First-principles data

[PBEsol on r2SCAN geometries] Ta atom occupying an Ru site in amorphous Ru80P20, mean across local environments, one per site (remark: not checked against measurements; a learned potential made the glass; sites were chosen for an easy hop of the host's atom): vacancy binding energy, Eb, with a neighbouring Ru vacancy (positive if attractive) = 0.17 eV, activation barrier for a jump into an adjacent vacant Ru site = 0.46 eV